{"compound": "SiO2(101) (α-cristobalite, 4.9 single silanols/nm²)", "system": "band of the C-C stretch of CH3 bonded to C (mixed with the N-C stretch of CH3 bonded to N; the higher in wavenumber of 2 such; 3 modes per cell) at the reacting site after the step O-H* + Hf(NEtMe)4 → O-Hf(NEtMe)3* + HNEtMe, 1.6 nm² cell", "method": "rev-vdW-DF2", "remark": "not checked against measurements; the product may have lower forms", "infrared band strength per cell for out-of-plane polarisation [km/mol]": 270}